Simulation summary

RPBE predicts that Si at the Σ5 (310)[001] symmetric tilt grain boundary in fcc Ir (solute coverage of 1.07 nm⁻²) (remark: the same calculation in r2SCAN missed its lab check) has an energy change on moving the solute from its most stable bulk Ir site to the most stable segregation site (negative if bound) of -0.89 eV.